tetragonal LiAgO (I4/mmm) by derived from r2SCAN and from the RPA on the volume (on r2SCAN's orbitals) -> relative contraction on going to the RPA -0.2 %
monoclinic BaS2 (C2/c) by r2SCAN+rVV10 -> heat of formation -1.7 eV per atom
tetragonal LiCdPS4 (I-4) by r2SCAN -> volume 24 Å3/atom
tetragonal CaB2C2 (I4/mcm) by r2SCAN+rVV10 -> bulk modulus 145 GPa